DFT results

DFT-r2SCAN run on Al3 Ga2 Zr1 (#15) finished: absorptive part of the interband relative permittivity at 0.5 eV = 83, absorptive part of the interband relative permittivity at 0.75 eV = 68, absorptive part of the interband relative permittivity at 1 eV = 58, absorptive part of the interband relative permittivity at 1.25 eV = 41, absorptive part of the interband relative permittivity at 1.5 eV = 39, absorptive part of the interband relative permittivity at 2 eV = 33
DFT-r2SCAN run on PdAg2F (P4/mmm) finished: absorptive part of the interband relative permittivity at 3 eV = 6.4, absorptive part of the interband relative permittivity at 5 eV = 4.5
DFT-r2SCAN run on Ga3 Pt2 Ru1 Sc3 (#189) finished: absorptive part of the interband relative permittivity at 3 eV = 19, absorptive part of the interband relative permittivity at 5 eV = 9.1
DFT-r2SCAN run on Cu5 Zn2 (#15) finished: absorptive part of the interband relative permittivity at 3 eV = 6.3, absorptive part of the interband relative permittivity at 5 eV = 6.6
DFT-r2SCAN run on As2 S1 Te1 Zr2 (#44) finished: absorptive part of the interband relative permittivity at 0.5 eV = 38, absorptive part of the interband relative permittivity at 0.75 eV = 22, absorptive part of the interband relative permittivity at 1 eV = 17, absorptive part of the interband relative permittivity at 1.25 eV = 15, absorptive part of the interband relative permittivity at 1.5 eV = 26, absorptive part of the interband relative permittivity at 2 eV = 14
DFT-r2SCAN run on NiIrSn4 (P4/mmm) finished: absorptive part of the interband relative permittivity at 3 eV = 11, absorptive part of the interband relative permittivity at 5 eV = 12
DFT-r2SCAN run on Cd1 Er2 Ge2 (#127) finished: absorptive part of the interband relative permittivity at 0.5 eV = 24, absorptive part of the interband relative permittivity at 0.75 eV = 20, absorptive part of the interband relative permittivity at 1 eV = 19, absorptive part of the interband relative permittivity at 1.25 eV = 20, absorptive part of the interband relative permittivity at 1.5 eV = 21, absorptive part of the interband relative permittivity at 2 eV = 18
DFT-r2SCAN run on Al3 Cu1 Sn2 Y3 (#189) finished: absorptive part of the interband relative permittivity at 3 eV = 15, absorptive part of the interband relative permittivity at 5 eV = 6.5
DFT-r2SCAN run on LaCoAl6 (P4/mmm) finished: absorptive part of the interband relative permittivity at 0.5 eV = 71, absorptive part of the interband relative permittivity at 0.75 eV = 40, absorptive part of the interband relative permittivity at 1 eV = 25, absorptive part of the interband relative permittivity at 1.25 eV = 21, absorptive part of the interband relative permittivity at 1.5 eV = 22, absorptive part of the interband relative permittivity at 2 eV = 24
r2SCAN+rVV10 run on In1 Sb3 (#129) finished: absorptive part of the interband relative permittivity at 3 eV = 15, absorptive part of the interband relative permittivity at 5 eV = 5.6
DFT-r2SCAN run on Cu1 Ga4 Zn1 (#140) finished: absorptive part of the interband relative permittivity at 3 eV = 13, absorptive part of the interband relative permittivity at 5 eV = 3.6
DFT-r2SCAN run on Ag6 Bi1 In1 (#25) finished: absorptive part of the interband relative permittivity at 0.5 eV = 65, absorptive part of the interband relative permittivity at 0.75 eV = 40, absorptive part of the interband relative permittivity at 1 eV = 34, absorptive part of the interband relative permittivity at 1.25 eV = 43, absorptive part of the interband relative permittivity at 1.5 eV = 40, absorptive part of the interband relative permittivity at 2 eV = 19
DFT-r2SCAN run on Sb1 Si2 Zr5 (#140) finished: absorptive part of the interband relative permittivity at 0.5 eV = 67, absorptive part of the interband relative permittivity at 0.75 eV = 42, absorptive part of the interband relative permittivity at 1 eV = 26, absorptive part of the interband relative permittivity at 1.25 eV = 19, absorptive part of the interband relative permittivity at 1.5 eV = 19, absorptive part of the interband relative permittivity at 2 eV = 15
DFT-r2SCAN run on Ag1 F1 (#59) finished: absorptive part of the interband relative permittivity at 3 eV = 1.8, absorptive part of the interband relative permittivity at 5 eV = 2.3
DFT-r2SCAN run on As4 Mg1 Ni6 (#187) finished: absorptive part of the interband relative permittivity at 3 eV = 12, absorptive part of the interband relative permittivity at 5 eV = 8.6
DFT-r2SCAN run on Ca3 Rh2 Zn4 (#12) finished: absorptive part of the interband relative permittivity at 3 eV = 7.9, absorptive part of the interband relative permittivity at 5 eV = 3.5
DFT-r2SCAN run on C2 Ca1 La1 Ni8 (#191) finished: absorptive part of the interband relative permittivity at 0.5 eV = 50, absorptive part of the interband relative permittivity at 0.75 eV = 47, absorptive part of the interband relative permittivity at 1 eV = 37, absorptive part of the interband relative permittivity at 1.25 eV = 29, absorptive part of the interband relative permittivity at 1.5 eV = 28, absorptive part of the interband relative permittivity at 2 eV = 23
DFT-r2SCAN run on Al2 Ga1 Ti9 (#123) finished: absorptive part of the interband relative permittivity at 0.5 eV = 83, absorptive part of the interband relative permittivity at 0.75 eV = 70, absorptive part of the interband relative permittivity at 1 eV = 49, absorptive part of the interband relative permittivity at 1.25 eV = 35, absorptive part of the interband relative permittivity at 1.5 eV = 24, absorptive part of the interband relative permittivity at 2 eV = 23
DFT-r2SCAN run on Sr2Pd4CuAs3 (P-4m2) finished: absorptive part of the interband relative permittivity at 0.5 eV = 40, absorptive part of the interband relative permittivity at 0.75 eV = 25, absorptive part of the interband relative permittivity at 1 eV = 21, absorptive part of the interband relative permittivity at 1.25 eV = 17, absorptive part of the interband relative permittivity at 1.5 eV = 15, absorptive part of the interband relative permittivity at 2 eV = 13
DFT-r2SCAN run on Ca2Ir2Ga (C2/c) finished: absorptive part of the interband relative permittivity at 3 eV = 12, absorptive part of the interband relative permittivity at 5 eV = 5.7
DFT-r2SCAN run on Ag1 B1 Pd3 (#38) finished: absorptive part of the interband relative permittivity at 0.5 eV = 40, absorptive part of the interband relative permittivity at 0.75 eV = 28, absorptive part of the interband relative permittivity at 1 eV = 18, absorptive part of the interband relative permittivity at 1.25 eV = 19, absorptive part of the interband relative permittivity at 1.5 eV = 19, absorptive part of the interband relative permittivity at 2 eV = 14
DFT-r2SCAN run on Al1 Co1 La3 (#12) finished: absorptive part of the interband relative permittivity at 3 eV = 14, absorptive part of the interband relative permittivity at 5 eV = 5.7
DFT-r2SCAN run on Pd1 Sn4 Sr1 (#63) finished: absorptive part of the interband relative permittivity at 3 eV = 10, absorptive part of the interband relative permittivity at 5 eV = 5.6
DFT-r2SCAN run on TaRh4In3 (P4/mmm) finished: absorptive part of the interband relative permittivity at 0.5 eV = 54, absorptive part of the interband relative permittivity at 0.75 eV = 46, absorptive part of the interband relative permittivity at 1 eV = 31, absorptive part of the interband relative permittivity at 1.25 eV = 21, absorptive part of the interband relative permittivity at 1.5 eV = 18, absorptive part of the interband relative permittivity at 2 eV = 18